With rVV10, we obtain for TiVSn2S8 (P-3m1) (-3.6% biaxial strain in the (0001) plane) a lattice parameter a of 3.450 Å, a cell parameter along the c axis of 23.69 Å, a density of 4.031 g/cc, a mean NN distance of 2.489 Å, a shortest V nearest-neighbour distance of 2.420 Å and a distance from V to its farthest first-shell neighbor of 2.420 Å.